DFT results

At the transition-state theory on optB88-vdW//r²SCAN+rVV10 (no better than guessing on published processes) level, the initial uptake of MoCl5 after the inhibitor 1,2,4-triazole (100 Pa; a layer with a one-molecule gap in each cell wherever it stays) on bare W(110) surface versus an amorphous Si3N4 surface with 4.3 NH2 per nm² and 4.3 NH per nm² (precursor partial pressure 10 Pa) (remark: r2SCAN+rVV10 missed its lab check on sticking probabilities; first steps on ideal surfaces, not a film's selectivity; one patch of a glass that a learned potential made; the slab has a lower form; this approach missed its lab check on selectivity; uptake on Si3N4 may be too high; uptake on W(110) may be too high) shows a base-10 logarithm of the uptake rate on W(110) relative to Si3N4 at 250 °C of 0.0, a base-10 logarithm of the uptake rate on W(110) relative to Si3N4 at 400 °C of 3.8 and a base-10 logarithm of the uptake rate on W(110) relative to Si3N4 at 550 °C of 4.0.